First-principles data

r2SCAN+rVV10 run on ZrSiO4 glass, reaction Zr-O + H2O → Zr-OH + H-O of one molecule with one Zr-O bond, at one 1.99 Å bond picked as typical, with the attacked Zr bonded to 8 O, and the leaving O to 1 Si and 1 Zr at an angle of 160° to the bond, in the product (remark: a learned potential made the glass; other bonds change too; the attacked bond doesn't fully break) finished: distance from the attacked Zr to the leaving O = 2.34 Å, distance from the attacked Zr to the molecule's O = 2.45 Å, distance from the molecule's O to the transferred H = 3.14 Å, distance from the leaving O to the transferred H = 1.05 Å